First-principles data

When BaPbF4 (P4/mmm) is calculated with LDA, the energy of mixing from PbF2 and BaF2 in the Fm-3m structure is 6.179 meV/atom.